DFT results

Task: estimate the rev-vdW-DF2 result for a sheet of PbSe (Cmcm) (2 layers).
Answer: mean NN distance 2.830 Å, thickness d from the bottommost to the topmost atom 8.851 Å and average interlayer distance d 6.013 Å

Task: estimate the DFT-PBE result for the (11-20) surface of Al2PAs (R3m) (7.9 Å film).
Answer: mean NN distance 2.380 Å, z_max − z_min of the slab's atomic positions 6.623 Å and shortest interatomic distance 2.341 Å